{"formula": "KTl4Cl5", "sg": "Immm", "xc": "r2SCAN+rVV10", "calculated direct band gap [eV]": 2.90, "calculated band-gap energy (incl. SOC) [eV]": 2.62}
{"formula": "RbSb3Se5", "sg": "P2_1/c", "xc": "r2SCAN+rVV10", "Bader volume averaged over Rb sites [Å^3]": 28.2, "Bader volume averaged over Sb sites [Å^3]": 25.2, "Bader volume averaged over Se sites [Å^3]": 33.3}
{"formula": "Na2LaNpO6", "sg": "P2_1/c", "xc": "r2SCAN shifted to the HSE06 gap + SOC", "direct absorption edge (α = 1 μm⁻¹) [eV]": 2.85, "calculated onset–gap separation (E_onset − E_gap) [eV]": 0.10, "direct absorption edge (α = 10 μm⁻¹) [eV]": 4.19, "α_direct at λ = 589 nm [per μm]": 0.00, "ideal solar cell efficiency for a 0.5 μm thick absorber with direct absorption only [%]": 6.1}
{"formula": "Sc5CrRu6", "sg": "Immm", "xc": "DFT-r2SCAN", "magnetization [T]": 0.086, "spin polarisation at the Fermi level [%]": 12}
{"formula": "CaBi", "sg": "P63/mmc", "xc": "r2SCAN+rVV10", "distance between the nearest calcium and bismuth atoms [Å]": 3.27}
{"formula": "RbMnF4·H2O", "sg": "C2/c", "xc": "r2SCAN+U shifted to the HSE06 gap", "direct absorption edge (α = 1 μm⁻¹) [eV]": 3.92, "calculated onset–gap separation (E_onset − E_gap) [eV]": 0.13, "direct absorption edge (α = 10 μm⁻¹) [eV]": 6.57, "α_direct at λ = 589 nm [per μm]": 0.00, "ideal solar cell efficiency for a 0.5 μm thick absorber with direct absorption only [%]": 0.1}
{"formula": "LaRu4P3", "sg": "P4/mmm", "xc": "DFT-r2SCAN", "Bader volume averaged over La sites [Å^3]": 20.8, "Bader volume averaged over Ru sites [Å^3]": 15.7, "Bader volume averaged over P sites [Å^3]": 15.2}
{"formula": "Y3In4", "sg": "R-3", "xc": "DFT-r2SCAN", "yttrium 4d occupation number per atom": 2.1, "occupied Y 4d band centre relative to EF [eV]": -1.93, "indium 5s occupation number per atom": 1.2, "occupied In 5s band centre relative to EF [eV]": -5.70, "indium 5p occupation number per atom": 2.1, "occupied In 5p band centre relative to EF [eV]": -2.34}
{"formula": "CaZnSn", "sg": "P6_3/mmc", "xc": "DFT-r2SCAN", "DOS at EF with SOC [per eV per atom]": 0.10}
{"formula": "AmAtF", "sg": "P4/nmm", "xc": "r2SCAN+rVV10", "mean atomic volume [Å³/atom]": 27.4}
{"formula": "TbCo2Ge2", "sg": "I4/mmm", "xc": "DFT-r2SCAN", "remark": "metallic, and in good metals electrons carry most of the heat", "B/G": 1.67, "vl [km s⁻¹]": 5.01, "transverse sound velocity [km s⁻¹]": 2.89, "average elastic wave velocity vm [km s⁻¹]": 3.21, "θD [K]": 380, "minimum lattice thermal conductivity [W/mK]": 0.95}
{"formula": "La3In3AlGe2", "sg": "P-62m", "xc": "DFT-r2SCAN", "formation enthalpy [eV atom⁻¹]": -0.68}
{"formula": "BaAu6In4", "sg": "P-6", "xc": "DFT-HSE06", "calculated energy band gap [eV]": 0.00}
{"formula": "Ca8Rh2Ag", "sg": "Cm", "xc": "DFT-r2SCAN", "shear modulus [GPa]": 10.0, "tensile modulus [GPa]": 26.9, "Poisson's ratio": 0.34, "crystal density [g/cm^3]": 3.16, "bulk modulus [GPa]": 26.9, "AU": 2.6}
{"formula": "CeIr3Si2", "sg": "Imma", "xc": "DFT-r2SCAN", "cerium 5d occupation number per atom": 2.2, "occupied Ce 5d band centre relative to EF [eV]": -3.25, "cerium 4f occupation number per atom": 1.2, "occupied Ce 4f band centre relative to EF [eV]": -0.52, "iridium 5d occupation number per atom": 8.0, "occupied Ir 5d band centre relative to EF [eV]": -3.47}
{"formula": "Y3Mg3Ir2Ga", "sg": "P-62m", "xc": "DFT-r2SCAN", "imaginary dielectric function ε2 (interband only) at 0.5 eV": 84, "imaginary dielectric function ε2 (interband only) at 0.75 eV": 50, "imaginary dielectric function ε2 (interband only) at 1 eV": 30, "imaginary dielectric function ε2 (interband only) at 1.25 eV": 24, "imaginary dielectric function ε2 (interband only) at 1.5 eV": 23, "imaginary dielectric function ε2 (interband only) at 2 eV": 23}
{"formula": "Ag2CuIBr2", "sg": "Cmc2_1", "xc": "r2SCAN+rVV10 shifted to the HSE06 gap", "calculated onset–gap separation (E_onset − E_gap) [eV]": 0.02, "direct absorption edge (α = 10 μm⁻¹) [eV]": 4.15, "α_direct at λ = 589 nm [per μm]": 0.00, "ideal solar cell efficiency for a 0.5 μm thick absorber with direct absorption only [%]": 17.2}
{"formula": "C3H9AlO9", "sg": "R-3", "xc": "r2SCAN+rVV10", "electron eff. mass (ab plane) [m0]": 7.3, "effective mass of electrons along the crystallographic c axis [m0]": 3.9}
{"formula": "NaRuO3", "sg": "R-3", "xc": "r2SCAN shifted to the HSE06 gap", "n⊥c (λ = 589 nm)": 3.15, "refractive index along the c axis at 589 nm": 2.35}
{"formula": "chalcopyrite CdSnSb2", "xc": "r2SCAN+rVV10", "density of states at the Fermi energy [per eV per atom]": 0.001}
{"formula": "Na4GeO4 (sodium orthogermanate)", "sg": "P-1", "xc": "DFT-r2SCAN", "energy separation between the two highest valence bands [eV]": 0.00}
{"formula": "Y3ZrRh4", "sg": "P4/mmm", "xc": "DFT-r2SCAN", "distance between the nearest zirconium and rhodium atoms [Å]": 2.81, "distance between the nearest yttrium and rhodium atoms [Å]": 2.93}
{"formula": "Hf2TaMn3", "sg": "P63/mmc", "xc": "DFT-r2SCAN", "density of states at the Fermi energy [per eV per atom]": 0.75}
{"formula": "KCa2IO6", "sg": "Pmn2_1", "xc": "DFT-r2SCAN", "Bader volume averaged over K sites [Å^3]": 19.0, "Bader volume averaged over Ca sites [Å^3]": 12.6, "Bader volume averaged over I sites [Å^3]": 8.4, "Bader volume averaged over O sites [Å^3]": 15.6}
{"formula": "Hf5Ni2Pt", "sg": "Ibam", "xc": "DFT-r2SCAN", "maximum ρλ over the transport axes [×10⁻¹⁶ Ω m²]": 38.0}
{"formula": "YNi3CuAl", "sg": "P2/m", "xc": "DFT-r2SCAN", "Bader volume averaged over Y sites [Å^3]": 14.6, "Bader volume averaged over Ni sites [Å^3]": 15.6, "Bader volume averaged over Cu sites [Å^3]": 15.7, "Bader volume averaged over Al sites [Å^3]": 7.6}
{"formula": "Hf5Al", "sg": "Cmmm", "xc": "DFT-r2SCAN", "imaginary dielectric function ε2 (interband only) at 0.5 eV": 70, "imaginary dielectric function ε2 (interband only) at 0.75 eV": 55, "imaginary dielectric function ε2 (interband only) at 1 eV": 47, "imaginary dielectric function ε2 (interband only) at 1.25 eV": 42, "imaginary dielectric function ε2 (interband only) at 1.5 eV": 32, "imaginary dielectric function ε2 (interband only) at 2 eV": 20}
{"formula": "C7H8N4", "sg": "P21212", "xc": "r2SCAN+rVV10", "carbon 2p occupation number per atom": 2.7, "DOS-weighted average of E − E_VBM over occupied C 2p states [eV]": -4.98, "hydrogen 1s occupation number per atom": 0.7, "DOS-weighted average of E − E_VBM over occupied H 1s states [eV]": -6.24, "nitrogen 2p occupation number per atom": 3.4, "DOS-weighted average of E − E_VBM over occupied N 2p states [eV]": -4.15}
{"formula": "KPbBiCl6", "sg": "P-31c", "xc": "r2SCAN + SOC", "magnitude of the valence-band spin splitting [meV]": 0.00, "VB spin-splitting coefficient α [eV Å]": 0.00, "conduction band spin-splitting energy [meV]": 0.00, "linear spin-splitting coefficient of the conduction band [eV Å]": 0.00}
{"formula": "Li4BaCu3F12", "sg": "Im-3", "xc": "r2SCAN+U", "magnetization [T]": 0.16}
{"formula": "Pt2Ge3", "sg": "R-3c", "xc": "DFT-r2SCAN", "average interband ε₂ between 800 and 2500 nm": 45}
{"formula": "Sr2IrSn2", "sg": "C2/m", "case": "119Sn Mössbauer effect", "xc": "DFT-r2SCAN", "⟨δ⟩ relative to CaSnO3 or SnO2 [mm/s]": 1.90}